Simulation summary

When bis(ethylcyclopentadienyl)ruthenium adsorbed on a full inhibitor layer of ethanol (bound by EtOH + OH* → C2H5O* + H2O; 5.9 per nm²), less one molecule per cell, on a-HfO₂ slab with 6.7 surface OH per nm² (in-plane cell area 1.19 nm², pressure of the gas 10 Pa) is calculated with transition-state theory on r2SCAN+rVV10 (remark: not checked against measurements; one patch of a glass that a learned potential made; with estimated vibrations), the log10 of the equilibrium fractional coverage by the intact molecule, ignoring reactions (250 °C) is -6.6.
We ran transition-state theory on optB88-vdW//r2SCAN+rVV10 on HfCl4 adsorbed on a full inhibitor layer of butyl(dimethylamino)dimethylsilane (bound by SiMe2(nBu)(NMe2) → SiC8H20N* + ½ H2; 2.0 per nm²) on bare W(110) (1.48 nm² cell, gas at 10 Pa) (remark: not checked against measurements; with estimated vibrations) and found that its log10 of the equilibrium fractional coverage by the intact molecule, ignoring reactions (250 °C) is -7.8.
When SiHCl3 adsorbed on a-Si₃N₄ with 4.3 NH₂/nm² and 4.3 NH/nm² (in-plane cell area 1.16 nm², pressure of the gas 10 Pa) is calculated with transition-state theory on rev-vdW-DF2//r2SCAN+rVV10 (remark: not checked against measurements; includes a surface proton's move; one patch of a glass that a learned potential made; the slab has a lower form), the log10 of the equilibrium fractional coverage by the intact molecule, ignoring reactions (250 °C) is -6.6.
When (1,3-cyclohexadiene)(p-cymene)ruthenium adsorbed on a full inhibitor layer of (dimethylamino)trimethylsilane (bound by SiMe3(NMe2) + H* → SiC3H9* + C2H7N; 2.8 per nm²), less one molecule per cell, on a-SiO₂ slab with 4.1 surface OH per nm² (in-plane cell area 1.45 nm², pressure of the gas 10 Pa) is calculated with transition-state theory on rev-vdW-DF2//r2SCAN+rVV10 (remark: not checked against measurements; one patch of a glass that a learned potential made; the slab has a lower form; with estimated vibrations), the log10 of the equilibrium fractional coverage by the intact molecule, ignoring reactions (250 °C) is -8.3.
We ran transition-state theory on optB88-vdW//r2SCAN+rVV10 on MoO2Cl2 adsorbed on a full inhibitor layer of hexafluoroacetylacetone (enol) (bound by Hhfac → C5HO2F6* + ½ H2; 2.6 per nm²), less one molecule per cell, on clean molybdenum (110) surface (in-plane cell area 1.54 nm², pressure of the gas 10 Pa) (remark: not checked against measurements; with estimated vibrations) and found that its log10 of the equilibrium fractional coverage by the intact molecule, ignoring reactions (400 °C) is 0.0.
When chlorotrimethylsilane adsorbed on clean (100)-oriented TiN surface (in-plane cell area 1.16 nm², pressure of the gas 10 Pa) is calculated with transition-state theory on optB88-vdW//r2SCAN+rVV10 (remark: not checked against measurements; its electronic state is in doubt), the log10 of the equilibrium fractional coverage by the intact molecule, ignoring reactions (250 °C) is -5.9.
When butylsilane adsorbed on a-Al₂O₃ slab with 7.2 surface OH per nm² (in-plane cell area 1.11 nm², pressure of the gas 10 Pa) is calculated with transition-state theory on HSE06-D3(BJ)//r2SCAN+rVV10 (remark: not checked against measurements; includes a surface proton's move; one patch of a glass that a learned potential made; the slab has a lower form), the log10 of the equilibrium fractional coverage by the intact molecule, ignoring reactions (250 °C) is -5.7.
When tricarbonyl(trimethylenemethane)ruthenium adsorbed on a full inhibitor layer of pentanenitrile (bound by BuCN → C5H8N* + ½ H2; 2.5 per nm²) on clean ruthenium (0001) surface (in-plane cell area 1.57 nm², pressure of the gas 10 Pa) is calculated with transition-state theory on r2SCAN+rVV10 (remark: not checked against measurements; with estimated vibrations), the log10 of the equilibrium fractional coverage by the intact molecule, ignoring reactions (250 °C) is -7.5.
We ran transition-state theory on r2SCAN+rVV10 on tricarbonyl(trimethylenemethane)ruthenium adsorbed on a full inhibitor layer of 2,2,6,6-tetramethyl-3,5-heptanedione (enol) (bound by Hthd → C11H19O2* + ½ H2; 1.3 per nm²), less one molecule per cell, on clean copper (111) surface (in-plane cell area 1.48 nm², pressure of the gas 10 Pa) (remark: not checked against measurements; the inhibitors move aside, over an unknown barrier; with estimated vibrations) and found that its log10 of the equilibrium fractional coverage by the intact molecule, ignoring reactions (250 °C) is -1.0.
We ran transition-state theory on r2SCAN+rVV10 on MoO2Cl2 adsorbed on a full inhibitor layer of acetic acid (bound by AcOH + OH* → C2H3O2* + H2O; 4.5 per nm²), less one molecule per cell, on hydroxylated m-ZrO₂(1̄11) slab carrying 4.5 bridging OH per nm² (in-plane cell area 1.33 nm², pressure of the gas 10 Pa) (remark: not checked against measurements; with estimated vibrations) and found that its log10 of the equilibrium fractional coverage by the intact molecule, ignoring reactions (400 °C) is 0.0.